{"compound": "BuSH adsorbed on Si(111), with one H on each top Si atom", "system": "coverage 0.87 per nm², intact", "method": "r²SCAN+rVV10", "smallest interatomic distance between non-bonded adsorbate H and surface H atoms [Å]": 2.34}